First-principles data

[r²SCAN] zirconium ruthenium aluminum carbide (ZrRu₆AlC₂) in P4/mmm: average volume per atom = 13.1 A^3/atom